Simulation summary

Within revPBE, the (110) surface plane of NiCuAl2 (space group P4/mmm) (film 4.1 angstroms in thickness) is found to have a density of states within about 0.2 eV of the Fermi level of 0.370 states/eV per atom.

Cd5Se2Te3 (space group I-4m2) was studied in r2SCAN+D4 (remark: doubtful: it includes the strain energy of another functional's geometry), where its energy of formation equals -0.6 eV per atom.

Sn2Ge2SeS2Te (space group Pm) was studied in B3PW91 (remark: doubtful: it includes the strain energy of another functional's geometry), where its energy of mixing from Sn2Ge2Se3Te and Sn2Ge2S3Te in the Pm structure equals 10.06 meV/atom.

A neutral Si vacancy in GeSiO4 (space group P21212) (24-atom cell) was studied in PBE, where its net spin moment of the cell equals 4 μB and its largest spin moment on one atom equals 0.477 μB.

FeTeS (space group Pmn21) was studied in PBE, where its hole mass (harmonic mean over directions) equals 0.637 m_e.

Au_Cd (site 2 of 2) in Cd2MgZnTe4 (space group I-4) (1 in every 8 substituted) was studied in rev-vdW-DF2 (remark: doubtful: it includes the strain energy of another functional's geometry), where its substitution energy equals 1.5 eV.

Y2Re4Si2BC (space group C2/m) was studied in r2SCAN+rVV10, where its calculated band gap equals 0.0 eV.

Within PBEsol, neutral V_Ga in LaPd2Ga3 (space group P6/mmm) (pure-element reservoirs, 36-atom supercell) is found to have a defect formation energy of 1.6 eV.

Within r²SCAN, neutral S_Nb in a sheet of NbS2 (supercell of 36 atoms) (remark: doubtful) is found to have a density of states within about 0.4 eV of the Fermi level of 0.488 states/eV per atom.

Within PBE, a (010) film of TiSi (about 12 Å thick, with V for the outermost Ti) is found to have a work function of 3.7 eV.

InSc2AlO6 (space group R3) was studied in MACE-MPA-0 (machine-learned potential), where its shear modulus (Hill average) equals 84.20 GPa, its Young's modulus (Hill average) equals 216.5 GPa, its elastic constant C11 equals 308.4 GPa, its elastic constant C12 equals 132.5 GPa, its elastic constant C13 equals 98.69 GPa and its elastic constant C33 equals 252.6 GPa.

Neutral V_Si in sillimanite (Al2SiO5) (supercell of 32 atoms) was studied in r²SCAN, where its net spin moment of the cell equals 4 μB.